1. Rh$_{5}$Ni (space group Cmmm): r²SCAN mean atomic volume 13.3 Å³/atom
2. V$_{3}$Cr$_{3}$Ge$_{2}$ (space group R32): MACE-MPA-0 (machine-learned potential) (remark: without LO-TO splitting) highest-frequency Γ mode without LO–TO splitting 277 cm^-1
3. RhCo$_{2}$Ir$_{2}$Al$_{5}$ (space group P4/mmm), in the unit cell of RhCo$_{2}$Ni$_{2}$Al$_{5}$: GGA-PBEsol transverse acoustic velocity v$_{T}$ in polycrystalline form 3.768 km/s, Θ$_{D}$ (elastic) 547.9 K
4. L12 TiCo$_{3}$, under biaxial strain of +3% in the (110) plane: LDA+SOC density of states within about 0.2 eV of the Fermi energy 1.569 states/eV per atom, highest spin moment of any atom 0.808 μ_B, maximum on-site orbital magnetic moment (absolute value) 0.047 μ_B
5. Cu2ZnGeS2Te2 (space group C2): r²SCAN mean atomic volume 22.5 Å³/atom
6. Nb$_{2}$S$_{5}$ (space group Pmma): r²SCAN mean atomic volume 22.6 Å³/atom
7. L12 PtNi3 (space group Pm-3m), no spin: BLYP+SOC (remark: doubtful: it includes the strain energy of another functional's geometry) relative energy E$_{rel}$ (FM-initialized state taken as zero) 34.08 meV per Ni atom
8. Nb10Pb7 (space group P-31m): r2SCAN+SOC density of states within about 0.4 eV of the Fermi energy 0.595 states/eV per atom
9. Rb$_{2}$HgSnSe$_{4}$ (space group I$\bar{4}$2m): r²SCAN conduction-band effective mass 0.27 m₀
10. Mo$_{4}$AlGeC$_{2}$ (space group P$\bar{6}$m2): r²SCAN density of states within about 0.2 eV of the Fermi energy 0.540 states/eV per atom
11. AuCu$_{2}$Li (space group I$\bar{4}$m2): LDA density of states within about 0.2 eV of the Fermi energy 0.264 states/eV per atom, average electron speed at the Fermi level 9.750 10⁵ m/s
12. Gd3S2F4 (space group I4/mmm), -3% uniaxial strain along [001]: HSEsol magnetic moment 2.34 Bohr magnetons per atom
13. palladium(II) selenide (space group P6$_{3}$/mmc): HSE06 (remark: doubtful: it includes the strain energy of another functional's geometry) E$_{f}$ -0.32 eV/atom
14. Ta$_{4}$AlW$_{5}$ (space group P4/mmm), under biaxial strain of +2.4% in the (100) plane: HSE06 theoretical energy gap 0.00 eV
15. Ti2CrIr2NiIn2 (space group P-4m2): PET-OMat-S (machine-learned potential) (remark: without LO-TO splitting) highest-frequency Γ mode without LO–TO splitting 245 cm^-1
16. C$_{4}$Br$_{4}$S$_{3}$ (space group P$\bar{1}$), (010) biaxial strain, ε$_{∥}$ = +1.5%, ε$_{⊥}$ = 0: rVV10 theoretical E$_{g}$ (direct) 1.133 eV
17. NaGaGeSe$_{4}$ (space group I$\bar{4}$): GAM theoretical E$_{g}$ (direct) 1.917 eV
18. Ir$_{2}$PtNi (space group P4/mmm): GGA-PBEsol density of states within about 0.2 eV of the Fermi energy 1.234 states/eV per atom, average electron speed at the Fermi level 3.672 10⁵ m/s, arithmetic mean of the Voigt and Reuss shear moduli 149.4 GPa, Young's modulus (Voigt–Reuss–Hill average) 388.3 GPa, relative total energy (I$\bar{4}$m2 phase taken as zero) 76.71 meV per atom, VRH Poisson's ratio 0.300
19. Zr$_{2}$TaCu$_{3}$ (space group P4/mmm): r²SCAN (remark: doubtful: the cells may be in different spin or electronic states, so their differences needn't come from the stated change) density of states within about 0.2 eV of the Fermi energy 1.015 states/eV per atom
20. CoNi$_{2}$Se$_{4}$ (space group C2/m), (010) biaxial strain, ε$_{∥}$ = +1%, ε$_{⊥}$ = 0: GGA-PBEsol density of states within about 0.2 eV of the Fermi energy 0.649 states/eV per atom, E$_{strain}$ 2.264 meV per atom, mean in-plane normal stress in the tension-positive convention 2.373 GPa
21. tetragonal CeAg₂In (space group P4₂/mmc): PBEsol+SOC magnetic moment 0.26 Bohr magnetons per atom
22. InB$_{6}$Sb$_{7}$ (space group R3): LDA conduction-band effective mass 0.32 m₀
23. LiTiPb$_{2}$O$_{6}$ (space group R3), uniaxial [1$\bar{1}$00] strain of +1.5%: GGA-PBEsol density of states within about 0.2 eV of the Fermi energy 0.282 states/eV per atom, E$_{strain}$ 1.089 meV per atom, tension-positive uniaxial stress 2.013 GPa
24. Ga$_{4}$AlP$_{2}$As$_{3}$ (space group Imm2), under biaxial strain of +2.4% in the (010) plane: PET-MAD-S 1.6 (machine-learned potential) E$_{strain}$ 11.63 meV per atom, mean in-plane normal stress in the tension-positive convention 3.462 GPa
25. CuBi (space group Pmma), +2% biaxial strain in the (001) plane: r2SCAN+rVV10 (remark: doubtful) density of states within about 0.2 eV of the Fermi energy 0.330 states/eV per atom
26. CmPt$_{2}$ (space group Fd$\bar{3}$m), uniaxial [111] strain of -0.5%: HSE06 magnetic moment 2.37 Bohr magnetons per atom
27. PbMnZnF6 (space group P312): B3LYP theoretical energy gap 4.61 eV
28. Li$_{2}$TeI$_{6}$ (space group R$\bar{3}$): optB88-vdW conduction-band effective mass 1.06 m₀
29. Zn3BeN2O (space group P4/mmm): LAK density of states within about 0.2 eV of the Fermi energy 0.039 states/eV per atom
30. Mg$_{2}$Au$_{2}$Ga (space group Immm): TM density of states within about 0.2 eV of the Fermi energy 0.280 states/eV per atom
31. Hf6AlGaN2 (space group Amm2), -0.8% uniaxial strain along [001]: BEEF-vdW mean atomic volume 16.6 Å³/atom
32. Ru$_{2}$Al$_{3}$ (space group I4/mmm), uniaxial [100] strain of +0.75%: rSCAN (remark: doubtful: the average over energy may be far from the value at the Fermi level itself, and can even change the other way) density of states within about 0.2 eV of the Fermi energy 0.230 states/eV per atom